Within harmonic transition-state theory on RPBE//rev-vdW-DF2, the loss of SiI from adsorbed cyclo[CH(SiI)CHCHCHCH] to give Cp(ads) and SiI(ads) on C49-TiSi₂(021) terminated by silicon (cell setting a < c < b) is found to have a 200 °C forward rate constant, log10(k/s⁻¹) of 7.5, a 300 °C forward rate constant, log10(k/s⁻¹) of 8.6, a 400 °C forward rate constant, log10(k/s⁻¹) of 9.5 and a log10 of the reverse rate constant in s⁻¹ at 300 °C, per site at unit coverages of 6.2.
Within harmonic transition-state theory on rev-vdW-DF2, Cl loss from adsorbed AlCl₃ to give AlCl₂* and Cl* on the Al/Ir termination of IrAl(110) in the presence of preadsorbed Ir (15.6 atoms nm⁻²) (lateral cell area: 1.02 nm²) (remark: this method missed its lab check on clean surfaces' barriers; an adsorbed state may be short-lived; may be too fast, as any rise to the separated fragments isn't counted) is found to have a 200 °C forward rate constant, log10(k/s⁻¹) of 10.6, a 300 °C forward rate constant, log10(k/s⁻¹) of 11.0 and a 400 °C forward rate constant, log10(k/s⁻¹) of 11.2.